{"compound": "LuPdIn", "space_group": "P-62m", "method": "RPBE", "remark": "not checked against measurements", "(ħω_p,a)² [eV²]": 10.2, "cc component of the squared intraband plasma frequency, (ħω_p,cc)² [eV²]": 25.6}
{"compound": "LiAg2Ge", "space_group": "Fm-3m", "method": "r2SCAN + SOC", "remark": "not checked against measurements", "squared intraband plasma frequency in energy units, ħ²ω_p² [eV²]": 45.2}
{"compound": "C15 Al2Sc", "method": "r²SCAN", "remark": "not checked against measurements", "squared intraband plasma frequency in energy units, ħ²ω_p² [eV²]": 17.4}
{"compound": "CaCu5-type YCu5", "method": "r2SCAN + SOC", "remark": "not checked against measurements", "(ħω_p,a)² [eV²]": 23.7, "cc component of the squared intraband plasma frequency, (ħω_p,cc)² [eV²]": 61.3}
{"compound": "LuNi2Ge2", "space_group": "I4/mmm", "method": "RPBE", "remark": "not checked against measurements", "(ħω_p,a)² [eV²]": 18.0, "cc component of the squared intraband plasma frequency, (ħω_p,cc)² [eV²]": 31.7}
{"compound": "HfNi2Si2", "space_group": "I4/mmm", "method": "GGA-PBEsol", "remark": "not checked against measurements", "(ħω_p,a)² [eV²]": 22.3, "cc component of the squared intraband plasma frequency, (ħω_p,cc)² [eV²]": 42.9}
{"compound": "CsCl-type ruthenium aluminide", "method": "r²SCAN", "remark": "not checked against measurements", "squared intraband plasma frequency in energy units, ħ²ω_p² [eV²]": 64.3}
{"compound": "cubic tin monophosphide", "method": "RPBE", "remark": "not checked against measurements", "squared intraband plasma frequency in energy units, ħ²ω_p² [eV²]": 71.0}
{"compound": "SrAg2Ge2", "space_group": "I4/mmm", "method": "r²SCAN", "remark": "not checked against measurements", "(ħω_p,a)² [eV²]": 23.4, "cc component of the squared intraband plasma frequency, (ħω_p,cc)² [eV²]": 37.0}
{"compound": "copper disulfide (CuS2)", "space_group": "Pnnm", "method": "GGA-PBEsol", "remark": "not checked against measurements", "(ħω_p,a)² [eV²]": 32.8, "bb component of the squared intraband plasma frequency, (ħω_p,bb)² [eV²]": 20.1, "cc component of the squared intraband plasma frequency, (ħω_p,cc)² [eV²]": 24.2}
{"compound": "Al6Re", "space_group": "Cmcm", "method": "RPBE", "remark": "not checked against measurements", "(ħω_p,a)² [eV²]": 4.83, "bb component of the squared intraband plasma frequency, (ħω_p,bb)² [eV²]": 11.0, "cc component of the squared intraband plasma frequency, (ħω_p,cc)² [eV²]": 11.7}
{"compound": "half-Heusler MgPdSb", "space_group": "F-43m", "method": "GGA-PBEsol", "remark": "not checked against measurements", "squared intraband plasma frequency in energy units, ħ²ω_p² [eV²]": 38.6}